Calculated properties

r2SCAN+rVV10 run on clean (100) surface of TiN, surface N atom (bonded to 5 Ti, and to Ti of the adsorbate; level with the adsorbate-free surface's top heavy atom) beside intact adsorbed TiF4, coverage 0.86 per nm² finished: shortest N–Ti bond length = 2.03 angstrom, maximum N–Ti bond length = 2.20 angstrom, nitrogen–titanium bond distance to the adsorbate = 1.88 angstrom